First-principles data

caesium hexachloroplumbate(IV) [No. 164], (10-10)-oriented surface, 6.3 Å thick film
functional: DFT-LDA
ionization energy: 6.31 eV

Sr₂CdAs₂ [No. 36], (100)-oriented surface, 6.6 Å thick film
functional: r2SCAN+D3(BJ)-ATM
ionization energy: 3.94 eV

K₂NaNbSe₄, (100)-oriented film, thickness ≈ 12 Å, indices referred to the ordered cell
functional: DFT-LDA
ionization energy: 5.78 eV

Sr2HfS4 [Pbam], (100) surface, 7.3 Å film
functional: HSE12s+SOC
ionization energy: 5.39 eV

ordered GeSe₀.₅Te₀.₅ [No. 160], isolated sheet, layer number N = 1
functional: LDA+SOC
remark: doubtful
ionization energy: 4.18 eV

Rb₂AgCl₇ [No. 12], (100)-oriented surface, 10.0 Å thick film
functional: r2SCAN meta-GGA
ionization energy: 6.34 eV

MgBi2F12 [P-1], sheet, 2 layers
functional: r2SCAN+D3(BJ)
ionization energy: 11.07 eV

Ba₃SiO [No. 62], (001)-oriented surface, 11.1 Å thick film
functional: DFT (PBEsol)
ionization energy: 1.80 eV

Be₂ZnSe₃ [No. 9], (010)-oriented surface, 5.6 Å thick film
functional: r2SCAN meta-GGA
ionization energy: 6.15 eV

YPo [No. 225], (10-10)-oriented surface, 5.1 Å thick film
functional: HSE06 hybrid DFT
ionization energy: 3.74 eV

RbAlO2 [I-42d], (110) surface, 7.9 Å film
functional: DFT (PBEsol)
ionization energy: 4.77 eV

magnesium ditelluride [No. 58], (010)-oriented surface, 17.6 Å thick film
functional: DFT-LDA
ionization energy: 4.91 eV

magnesium titanium trioxide [No. 2], (100)-oriented surface, 10.0 Å thick film
functional: HISS
ionization energy: 7.22 eV

SbSeCl [No. 156], isolated sheet, 3-layer
functional: DFT-LDA
remark: doubtful
ionization energy: 4.60 eV

NaLiTe [No. 129], (100)-oriented surface, 6.7 Å thick film
functional: HSE06 hybrid DFT
ionization energy: 5.07 eV

Ga₂Ge₂O₇ [No. 12], (010)-oriented surface, 8.5 Å thick film
functional: r2SCAN meta-GGA
ionization energy: 8.25 eV